DFT-HSE06 run on Mg2LaZnP3 (P6_3/mmc) finished: calculated lowest direct bandgap = 2.046 eV, directionally averaged hole effective mass (harmonic mean) = 0.299 mₑ, modulus of rigidity (Hill average) = 39.94 GPa, modulus of elasticity (Hill average) = 100.2 GPa, elastic stiffness coefficient c11 = 139.6 GPa, elastic stiffness coefficient c12 = 41.02 GPa
HSE03 run on RhPdNi2Ge2 (P4mm) finished: cell volume per atom = 13.1 Å³/atom